Simulation summary

| crystal | case | functional | lattice parameter along the a axis [angstrom] | length of lattice vector c [angstrom] | calculated density [g/cm^3] | mean nearest-neighbour (NN) spacing [angstrom] | smallest first-neighbour distance of indium [angstrom] | distance from indium to the furthest atom in its first coordination sphere [angstrom] |
|---|---|---|---|---|---|---|---|---|
| CuPt-type In0.5Ga0.5As | +1% uniaxial deformation along [0001] | DFT (PBEsol) | 4.151 | 20.65 | 5.405 | 2.514 | 2.591 | 2.645 |